DFT results

compound	symmetry	system	theory	remark	formation energy [eV/atom]
Hf3Cr3AsP2	P-62m	-	PBEsol	-	-0.85
RuRh₂Ga₃	P4/mmm, No. 123	-	MS1	doubtful: it includes the strain energy of another functional's geometry	-0.66
LaY₂Ni₄Zn₂	C2/m, No. 12	-	PBEsol	-	-0.42
CrMoCN	P3̄m1, No. 164	-	HSE06	doubtful: it includes the strain energy of another functional's geometry	0.06
CsRb2Mg12As9	Cmmm	-	HSE06	-	-0.77
La₂PbI₂	R3̄m, No. 166	atomically thin sheet, 1 layer thick	r²SCAN+rVV10+SOC	-	-1.51
In₂AlSb₃	Pmmn, No. 59	-	r2SCAN	doubtful: it includes the strain energy of another functional's geometry	0.01
Ba₂MgAsSb	Cmc2₁, No. 36	-	PET-MAD-S 1.6 (machine-learned potential)	-	-1.22
Ta2Nb2Pt5	Immm	-	r2SCAN	-	-0.55
InGa2Sn	P4/nmm	-	LDA	doubtful: it includes the strain energy of another functional's geometry	0.10
Be2SnGeP4	I-4	-	HSE06	doubtful: it includes the strain energy of another functional's geometry	-0.30
Ba₂V₃O₉	P2₁, No. 4	-	HSE06	-	-2.85
Mg₄Au₂In	R3̄m, No. 166	-	PBEsol	-	-0.39
WTaAs₃	C2/m, No. 12	-	PET-MAD-S 1.6 (machine-learned potential)	-	-0.28
LaRu	P6₃/mmc, No. 194	-	PET-MAD-S 1.6 (machine-learned potential)	-	-0.15
Nb₂Au₁₂ZnNi	I4/mmm, No. 139	-	PBEsol	-	0.06